First-principles data

- C2/m CuAl(11-2) on I-42d ZnCN2(110): r2SCAN+rVV10 shortest interfacial contact distance 1.96 Å, interface dipole -0.01 eV